Calculated properties

Calculations on an In atom (with a share of the trapped electrons; neighbours O at 2.13, 2.19, 2.20 and 2.51 Å; nearest metal Zn at 2.75 Å; 3.85 Å from the defect) at an O vacancy holding one H (charge -1; as H on metal; the missing O was bonded to 1 Ga and 2 Zn; nearest metals Ga at 1.7 Å, Zn at 1.9 Å, Zn at 2.1 Å, Ga at 3.2 Å and Ga at 3.6 Å) in amorphous InGaZnO4 with r2SCAN (remark: not checked against measurements; a learned potential made the glass; it may ionize in a larger cell; metals trap two of the electrons, and in HSE06 such forms are almost never as stable as charge +1; without the cell's charged background, about 0.2 eV higher per unit of positive charge; with the core hole its sign may differ) yield an In 1s BE shift (initial state only) vs. mean In BE of the defect-free film of -0.24 eV and an In 1s binding energy shift in the initial-state approximation, relative to the same atom without the defect of -0.17 eV.